First-principles data

* RbAl(SeO3)(SeO4) [No. 166]: r2SCAN meta-GGA r2SCAN band gap without spin-orbit coupling 3.57 eV
* Ru4Al3Ge [No. 47]: r2SCAN meta-GGA ε″ (interband, 0.5 eV) 19, ε″ (interband, 0.75 eV) 5.9, ε″ (interband, 1 eV) 3.1, ε″ (interband, 1.25 eV) 2.1, ε″ (interband, 1.5 eV) 1.6, ε″ (interband, 2 eV) 3.6
* Sr2In2Bi2Sb [No. 12]: r²SCAN+rVV10 compression modulus 33 GPa
* SrAgSBr [No. 166]: r²SCAN+rVV10 Ag 4d orbital occupancy per atom 9.9, occupied Ag 4d band center relative to the valence band maximum -3.05 eV, S 3p orbital occupancy per atom 5.2, occupied S 3p band center relative to the valence band maximum -2.29 eV, Br 4p orbital occupancy per atom 5.7, occupied Br 4p band center relative to the valence band maximum -2.20 eV